First-principles data

Calculations on LaYO2H2 (P-4m2) (periodic 2/2 multilayer) with RPA@r2SCAN yield an E_form of -2.40 eV atom⁻¹.
Calculations on Y4GePTe2 (P2/m) with DFT-HSE06 yield an E_form of -1.62 eV atom⁻¹.
With BEEF-vdW, we obtain for BeCd3TeSe3 (R3m) an E_form of -0.54 eV atom⁻¹.
With DFT-PBEsol, we obtain for Fe5Ge (Cmmm) (remark: doubtful: it relaxed to a cell whose proportions differ from the given one's by over 8%) an E_form of -0.07 eV atom⁻¹.
Calculations on MgNiIn (I4mm) with RPA@r2SCAN yield an E_form of -0.15 eV atom⁻¹.
Calculations on C4VMo7 (P3m1) with DFT-r2SCAN yield an E_form of -0.18 eV atom⁻¹.
With DFT-PBEsol, we obtain for Sn4As7N (R3) an E_form of 0.12 eV atom⁻¹.
With SevenNet-0 (machine-learned potential), we obtain for TiFeCoGa (F-43m) an E_form of -0.51 eV atom⁻¹.
Calculations on Ti4V2C3 (P31m) with DFT-PBEsol yield an E_form of -0.59 eV atom⁻¹.
Calculations on CsTlHfF6 (P312) with vdW-DF3-opt2 yield an E_form of -3.32 eV atom⁻¹.
With RPA@r2SCAN, we obtain for BaCO3 (Imm2) an E_form of -2.39 eV atom⁻¹. In experiments on BaCO3 (witherite, Pnma), the formation enthalpy is -1219 kJ/mol (298 K).
With GAM, we obtain for Cs5AuO2Te (P4/mmm) an E_form of -0.88 eV atom⁻¹.